{"formula": "GaAs", "sg": "No. 216", "case": "Cu_Ga at the Ga core of the vacancy-type Frank partial dislocation, Burgers vector b = 1/3⟨111⟩, dislocation line ∥ ⟨110⟩, stacking fault plane (111), most stable core found, defect spacing along the line 16.0 Å", "xc": "HSE06 on r2SCAN geometries", "remark": "the same calculation in r2SCAN missed its lab check in Si", "binding energy to the dislocation (positive if they attract, Fermi level 0.1 eV above the valence band) [eV]": 1.85, "binding energy to the dislocation (positive if they attract, Fermi level 1.22 eV above the valence band) [eV]": 0.69}
{"formula": "SiC", "sg": "F-43m", "case": "Ta on Si's site at the perfect screw dislocation, Burgers vector 1/2⟨110⟩, line along ⟨110⟩, core structure: glide set, reconstructed with a double period, one defect per 12.3 Å of line", "xc": "dielectric-dependent r2SCAN hybrid on r2SCAN geometries", "remark": "the same calculation in r2SCAN missed its lab check in Si", "binding energy to the dislocation (positive if they attract, charge +1) [eV]": 1.24}
{"formula": "Si", "sg": "No. 227", "case": "manganese interstitial at the 90° Shockley partial, Burgers vector 1/6⟨112⟩, line along ⟨110⟩, glide plane (111), core structure: glide set, with the single-period reconstruction, one defect per 15.4 Å of line", "xc": "dielectric-dependent r2SCAN hybrid on r2SCAN geometries", "remark": "the same calculation in r2SCAN missed its lab check; the clean core has a lower form, which was corrected for", "binding energy to the dislocation (positive if they attract, charge +1) [eV]": 0.49}